DFT results

C15 Co2Hf (Fd-3m) by r2SCAN meta-GGA => magnitude of the Hf spin magnetic moment with spin-orbit coupling 0.27 μB, magnitude of the Co spin magnetic moment with spin-orbit coupling 1.34 μB, total spin magnetization with SOC 2.03 μB per formula unit
IrFe3Nb2 (R-3m) by r2SCAN meta-GGA => magnitude of the Fe spin magnetic moment with spin-orbit coupling 2.71 μB
PuOsB2 (Pnma) by r2SCAN meta-GGA => magnitude of the Pu spin magnetic moment with spin-orbit coupling 3.87 μB, magnitude of the Os spin magnetic moment with spin-orbit coupling 0.18 μB, total spin magnetization with SOC 4.01 μB per formula unit
Sc5CoPt4 (P4/mmm) by r2SCAN meta-GGA => magnitude of the Co spin magnetic moment with spin-orbit coupling 1.50 μB
IrCo3 (Pnma) by r2SCAN meta-GGA => magnitude of the Ir spin magnetic moment with spin-orbit coupling 0.54 μB, total spin magnetization with SOC 6.15 μB per formula unit
SrPu2H8 (C2/m) by r2SCAN meta-GGA => magnitude of the Pu spin magnetic moment with spin-orbit coupling 4.06 μB
ReMnPb2O6 (C2/m) by r2SCAN+U => magnitude of the Mn spin magnetic moment with spin-orbit coupling 4.19 μB, magnitude of the Re spin magnetic moment with spin-orbit coupling 0.39 μB, total spin magnetization with SOC 4.03 μB per formula unit
WSe6AtCl6 (P-1) by r2SCAN+rVV10 => magnitude of the W spin magnetic moment with spin-orbit coupling 0.54 μB
NpBeAcN3 (P21/m) by r2SCAN meta-GGA => magnitude of the Np spin magnetic moment with spin-orbit coupling 2.37 μB
AuBa2F6 (Cmce) by r2SCAN meta-GGA => magnitude of the Au spin magnetic moment with spin-orbit coupling 0.56 μB, total spin magnetization with SOC 0.98 μB per formula unit
Bi2CeO4Br (P4/mmm) by r2SCAN+U => magnitude of the Ce spin magnetic moment with spin-orbit coupling 0.78 μB
ZnIr2Ba2 (Immm) by r2SCAN meta-GGA => magnitude of the Ir spin magnetic moment with spin-orbit coupling 0.31 μB
Tl2PaNpSe4 (P2/m) by r2SCAN+rVV10 => magnitude of the Pa spin magnetic moment with spin-orbit coupling 1.15 μB, magnitude of the Np spin magnetic moment with spin-orbit coupling 3.65 μB
CoHgF2 (R-3m) by r2SCAN+U+rVV10 => magnitude of the Co spin magnetic moment with spin-orbit coupling 2.64 μB, total spin magnetization with SOC 2.99 μB per formula unit
PuLa3Cs3Te8 (R-3m) by r2SCAN+rVV10 => magnitude of the Pu spin magnetic moment with spin-orbit coupling 4.32 μB
TlCu4F7 (Immm) by r2SCAN+U => magnitude of the Cu spin magnetic moment with spin-orbit coupling 0.41 μB, total spin magnetization with SOC 1.99 μB per formula unit
PuCa2O4 (Pbam) by r2SCAN+U => magnitude of the Pu spin magnetic moment with spin-orbit coupling 3.35 μB
UNaK2Se4 (P2/m) by r2SCAN+rVV10 => magnitude of the U spin magnetic moment with spin-orbit coupling 1.20 μB
MnZn4Te5 (I-4) by r2SCAN+rVV10 => magnitude of the Mn spin magnetic moment with spin-orbit coupling 4.35 μB
FeZnBi2O6 (P4mm) by r2SCAN+U => magnitude of the Fe spin magnetic moment with spin-orbit coupling 3.37 μB
ordered Rb1.5Na0.5PuSe3 (C2/m) by r2SCAN+rVV10 => magnitude of the Pu spin magnetic moment with spin-orbit coupling 3.98 μB
FeCu3BiY2Sr3O12 (Amm2) by r2SCAN+U => magnitude of the Cu spin magnetic moment with spin-orbit coupling 0.60 μB, magnitude of the Fe spin magnetic moment with spin-orbit coupling 3.71 μB, total spin magnetization with SOC 4.00 μB per formula unit
PtMnSbO6 (Pc) by r2SCAN+U => magnitude of the Mn spin magnetic moment with spin-orbit coupling 3.34 μB, total spin magnetization with SOC 4.00 μB per formula unit
NbTi2Te6 (C2/m) by r2SCAN+rVV10 => magnitude of the Nb spin magnetic moment with spin-orbit coupling 0.29 μB